Computed values

At the r²SCAN + Landauer transport level, nickel replacing ruthenium at a Σ5 (210)[001] symmetrical tilt boundary in CsCl-structured RuAl (GB solute coverage = 2.51 atoms nm⁻²) (remark: this method missed its lab check on pure metals' clean boundaries; the solute hardly binds there; the solute's site lies off the boundary plane; may not be converged) shows an impurity-induced excess boundary resistance (resistance × area) of 0.37 fΩ m², an area-normalized resistance of 2.18 fΩ m², an average reflection probability R of 74.4 % and a Landauer conductance per unit area of 0.3418 ×10¹⁵ S/m².
According to PBEsol + Landauer transport, Mn at the Σ3 (112)[1-10] symmetric tilt grain boundary in fcc Rh (substituting for Rh, 5.65 solute atoms per nm²) (remark: the same calculation in r2SCAN missed its lab check on pure metals' clean boundaries; the solute hardly binds there; the solute's site lies off the boundary plane; what a magnetic solute adds depends strongly on the functional; may not be converged) has an impurity-induced excess boundary resistance (resistance × area) of 0.157 fΩ m², an area-normalized resistance of 0.543 fΩ m², an average reflection probability R of 55.5 % and a Landauer conductance per unit area of 1.023 ×10¹⁵ S/m².
According to r²SCAN + Landauer transport, Mg at the (20-21)[1-210] symmetric tilt grain boundary in hcp Ru (sitting substitutionally on Ru positions, solute excess counted as 4.18 solute atoms per nm²) (remark: this method missed its lab check on pure metals' clean boundaries; may not be converged) has an impurity-induced excess boundary resistance (resistance × area) of 0.33 fΩ m², an area-normalized resistance of 0.796 fΩ m², an average reflection probability R of 54.5 % and a Landauer conductance per unit area of 0.6839 ×10¹⁵ S/m².
At the PBEsol + Landauer transport level, Mn substituting for Ni at the Σ9 (221)[1-10] symmetric tilt grain boundary in CsCl-type NiAl (1.35 solute atoms per nm²) (remark: the same calculation in r2SCAN missed its lab check on pure metals' clean boundaries; a lower structure may exist; what a magnetic solute adds depends strongly on the functional; may not be converged) shows an impurity-induced excess boundary resistance (resistance × area) of 0.010 fΩ m², an area-normalized resistance of 1.07 fΩ m², an average reflection probability R of 53.2 % and a Landauer conductance per unit area of 0.4980 ×10¹⁵ S/m².
At the LAK + Landauer transport level, N at the Σ5 (001) twist grain boundary in fcc Ir (interstitial, 2.71 solute atoms per nm²) (remark: the same calculation in r2SCAN missed its lab check on pure metals' clean boundaries; may not be converged) shows an impurity-induced excess boundary resistance (resistance × area) of -0.030 fΩ m², an area-normalized resistance of 0.593 fΩ m², an average reflection probability R of 54.2 % and a Landauer conductance per unit area of 0.9129 ×10¹⁵ S/m².
According to PBEsol + Landauer transport, the bcc W Σ5 (310)[001] symmetrical tilt grain boundary containing N (interstitially segregated, 3.15 solute atoms per square nanometre) (remark: the same calculation in r2SCAN missed its lab check on pure metals' clean boundaries; the solute changed the boundary's structure; may not be converged) has an impurity-induced excess boundary resistance (resistance × area) of 0.12 fΩ m², an area-normalized resistance of 1.15 fΩ m², an average reflection probability R of 52.3 % and a Landauer conductance per unit area of 0.4538 ×10¹⁵ S/m².
According to r²SCAN + Landauer transport, Cl substituting for Al at the Σ5 (310)[001] symmetric tilt grain boundary in θ-CuAl2 (GB solute coverage = 1.1 atoms nm⁻²) (remark: this method missed its lab check on pure metals' clean boundaries; may include another fault beside the boundary; may not be converged) has an impurity-induced excess boundary resistance (resistance × area) of 0.193 fΩ m², an area-normalized resistance of 0.695 fΩ m², an average reflection probability R of 39.2 % and a Landauer conductance per unit area of 0.5635 ×10¹⁵ S/m².
At the PBEsol + Landauer transport level, the Zn impurity in a Σ7 [-111](321) symmetric tilt boundary of FCC Cu (sitting substitutionally on Cu positions, solute excess counted as 1.05 solute atoms per nm²) (remark: the same calculation in r2SCAN missed its lab check on pure metals' clean boundaries; may not be converged) shows an impurity-induced excess boundary resistance (resistance × area) of -0.011 fΩ m², an area-normalized resistance of 0.144 fΩ m², an average reflection probability R of 14.2 % and a Landauer conductance per unit area of 0.9834 ×10¹⁵ S/m².
At the r²SCAN + Landauer transport level, the H impurity in the coherent twin boundary (Σ3 [1-10](111) symmetric tilt) of FCC Al (interstitially segregated, 2.89 solute atoms per square nanometre) (remark: this method missed its lab check on pure metals' clean boundaries; the solute hardly binds there; the solute's site lies off the boundary plane; may not be converged) shows an impurity-induced excess boundary resistance (resistance × area) of 0.086 fΩ m², an area-normalized resistance of 0.222 fΩ m², an average reflection probability R of 23.7 % and a Landauer conductance per unit area of 1.067 ×10¹⁵ S/m².
At the LAK + Landauer transport level, Ta replacing Si at the Σ = 5 (310)[001] symmetrical tilt grain boundary in C1 (fluorite) CoSi2 (GB solute coverage = 1.12 atoms nm⁻²) (remark: the same calculation in r2SCAN missed its lab check on pure metals' clean boundaries; a lower structure may exist; may not be converged) shows an impurity-induced excess boundary resistance (resistance × area) of 0.14 fΩ m², an area-normalized resistance of 2.61 fΩ m², an average reflection probability R of 67.3 % and a Landauer conductance per unit area of 0.2575 ×10¹⁵ S/m².
According to LAK + Landauer transport, the phosphorus-containing [1-10] symmetric tilt boundary Σ11(113) in bcc molybdenum (sitting substitutionally on Mo positions, solute excess counted as 1.01 solute atoms per nm²) (remark: the same calculation in r2SCAN missed its lab check on pure metals' clean boundaries; may not be converged) has an impurity-induced excess boundary resistance (resistance × area) of 0.007 fΩ m², an area-normalized resistance of 0.917 fΩ m², an average reflection probability R of 51.9 % and a Landauer conductance per unit area of 0.5655 ×10¹⁵ S/m².
At the r²SCAN + Landauer transport level, Mn substituting for Sc at the Σ11 (113)[1-10] symmetric tilt grain boundary of L1₂ Al3Sc (GB solute coverage = 0.9 atoms nm⁻²) (remark: this method missed its lab check on pure metals' clean boundaries; what a magnetic solute adds depends strongly on the functional; may not be converged) shows an impurity-induced excess boundary resistance (resistance × area) of -0.050 fΩ m², an area-normalized resistance of 1.69 fΩ m², an average reflection probability R of 49.1 % and a Landauer conductance per unit area of 0.2909 ×10¹⁵ S/m².
At the r²SCAN + Landauer transport level, the C54 TiSi2 (113) twin boundary with Co substituting for Si (coverage of 1.4 solute atoms per nm², with c the longest axis and a the shortest) (remark: this method missed its lab check on pure metals' clean boundaries; the solute changed the boundary's structure; may not be converged) shows an impurity-induced excess boundary resistance (resistance × area) of 0.25 fΩ m², an area-normalized resistance of 1.92 fΩ m², an average reflection probability R of 53.5 % and a Landauer conductance per unit area of 0.2792 ×10¹⁵ S/m².
According to r²SCAN + Landauer transport, ruthenium substituted for silicon at the (011) twin boundary in MnP-structured NiSi (GB solute coverage = 1.51 atoms nm⁻²) (remark: this method missed its lab check on pure metals' clean boundaries; may not be converged) has an impurity-induced excess boundary resistance (resistance × area) of 0.66 fΩ m², an area-normalized resistance of 2.50 fΩ m², an average reflection probability R of 58.4 % and a Landauer conductance per unit area of 0.2341 ×10¹⁵ S/m².